Computed values

According to r2SCAN, the substitutional Al-Ru pair (both on Cu sites) in Cu (No. 225) (supercell size: 108 sites) (remark: not checked against measurements; only an order of magnitude, with no vibrational entropy) has a log10 of the equilibrium pairing constant (the pairs' concentration over the product of the lone atoms', all per host atom, in dilute solution at 100 °C) of 4.6 and a log10 of the equilibrium pairing constant (the pairs' concentration over the product of the lone atoms', all per host atom, in dilute solution at 400 °C) of 3.1.